Simulation summary

1. CdHg3Se4 in Pm-3m: HSE06 (remark: doubtful: the cell and its end members may not have kept one structure) mixing energy relative to CdSe and HgSe in the Fm3̄m structure 1.986 meV/atom
2. tetragonal ordered Cd₀.₅Hg₀.₅Se in P4/mmm: r2SCAN+SOC (remark: doubtful) mixing energy relative to CdSe and HgSe in the Fm3̄m structure 5.424 meV/atom